Simulation summary

SevenNet-l3i5+D3(BJ) (machine-learned potential) predicts that LiRuF6 (P312) has a lowest optical-branch frequency at the BZ center (negative for an imaginary mode) of 111.5 cm^-1.
CHGNet 0.3.0 (machine-learned potential) gives BaCoCu2O4 (P4/mmm) a lowest optical-branch frequency at the BZ center (negative for an imaginary mode) of -192.7 cm^-1.
r2SCAN+D3(BJ)-ATM predicts that Ga3YN4 (R3m) has a lowest optical-branch frequency at the BZ center (negative for an imaginary mode) of 40.41 cm^-1, an average high-frequency dielectric constant of 6.275 and a directionally averaged long-wavelength refractive index of 2.505.
optB88-vdW gives WMoPt4 (P4/mmm) a lowest optical-branch frequency at the BZ center (negative for an imaginary mode) of 43.21 cm^-1.
MACE-MPA-0 (machine-learned potential) gives LiPtIn2 (Fm-3m) a lowest optical-branch frequency at the BZ center (negative for an imaginary mode) of 92.88 cm^-1.
SOGGA11 predicts that TaAg2Al3 (P4mm) has a lowest optical-branch frequency at the BZ center (negative for an imaginary mode) of 31.24 cm^-1.
GGA-PBEsol gives BaPbF6 (barium hexafluoroplumbate(IV)) (R-3m) a lowest optical-branch frequency at the BZ center (negative for an imaginary mode) of -53.61 cm^-1, an average high-frequency dielectric constant of 2.700, a directionally averaged long-wavelength refractive index of 1.643 and a linear birefringence (e-ray index minus o-ray index) of 0.071.
r²SCAN predicts that AlB5N6 (P3m1) (at a pressure of 10 GPa) has a lowest optical-branch frequency at the BZ center (negative for an imaginary mode) of 161.2 cm^-1, an isotropic average of the lattice thermal conductivity tensor at 300 K of 259.4 W/(m·K), an in-plane (⊥ c) lattice thermal conductivity at 300 K of 335.8 W/(m·K) and an orientation-averaged phonon thermal conductivity at 300 K for isotopically pure material of 330.9 W/(m·K).
GGA-PBEsol predicts that MgAu2SnTe4 (I-4) has a lowest optical-branch frequency at the BZ center (negative for an imaginary mode) of 19.59 cm^-1, an isotropic average of the lattice thermal conductivity tensor at 300 K of 0.357 W/(m·K), an in-plane (⊥ c) lattice thermal conductivity at 300 K of 0.369 W/(m·K), a κL,c(300 K) of 0.334 W/(m·K) and an orientation-averaged phonon thermal conductivity at 300 K for isotopically pure material of 0.357 W/(m·K).
r²SCAN predicts that GaAl2B2As5 (R3m) has a lowest optical-branch frequency at the BZ center (negative for an imaginary mode) of 55.23 cm^-1, an isotropic average of the lattice thermal conductivity tensor at 300 K of 28.38 W/(m·K), an in-plane (⊥ c) lattice thermal conductivity at 300 K of 33.52 W/(m·K) and an orientation-averaged phonon thermal conductivity at 300 K for isotopically pure material of 28.86 W/(m·K).
GGA-PBEsol predicts that ZrNbAl4 (F-43m) (ε_biax = -0.5% in the (001) plane) has a lowest optical-branch frequency at the BZ center (negative for an imaginary mode) of 143.1 cm^-1.
GGA-PBEsol gives HfNb2 (Cmcm) a lowest optical-branch frequency at the BZ center (negative for an imaginary mode) of 67.58 cm^-1.